{"compound": "RuF5(ads) → RuF4(ads) + F(ads) on Ru(0001) at an O precoverage of 9.8 nm⁻²", "system": "simulation cell of 1.02 nm² in the surface plane", "method": "rev-vdW-DF2", "Ru-F bond length in the transition state (breaking bond) [Å]": 2.72, "transition-state imaginary-mode wavenumber with immobile slab atoms, sign dropped [cm^-1]": 53, "net charge on the adsorbate at the saddle point (Bader partitioning) [e]": -1.39, "ZPVE correction to the forward barrier height [eV]": -0.02}
{"compound": "the reaction RuH2(PF3)* → RuH2* + PF3* on Al/Ru-terminated RuAl(110)", "method": "rev-vdW-DF2", "remark": "the saddle has no imaginary mode on a rigid slab", "Ru-F bond length in the transition state (breaking bond) [Å]": 2.88, "net charge on the adsorbate at the saddle point (Bader partitioning) [e]": -0.83, "ZPVE correction to the forward barrier height [eV]": -0.04}